Calculated properties

AgCu2MnSe4 (Aem2) was studied in HSE06, where its magnetization M equals 0.25 Bohr magnetons per atom.
CeAs5 (P21/m) was studied in PBEsol, where its magnetization M equals 0.08 Bohr magnetons per atom.
BaSrCaFeO6 (F-43m) was studied in LDA (remark: doubtful: the smearing may have much effect on the result), where its magnetization M equals 0.39 Bohr magnetons per atom.
Within r2SCAN, Hf5Mn4Cu (P4/mmm) (under uniaxial strain of +1.2% in the [110] direction) is found to have a magnetization M of 0.22 Bohr magnetons per atom.
titanium (Fd-3m) was studied in r2SCAN+SOC, where its magnetization M equals 1.16 Bohr magnetons per atom.
MnCo6 (C2/m) was studied in r2SCAN, where its magnetization M equals 1.97 Bohr magnetons per atom.
MnCo4In3 (R-3m) (biaxially strained by +0.5% in the (0001) plane) was studied in r2SCAN, where its magnetization M equals 0.94 Bohr magnetons per atom.
Within MGGAC, D023 MnPd3 (I4/mmm) is found to have a magnetization M of 1.27 Bohr magnetons per atom.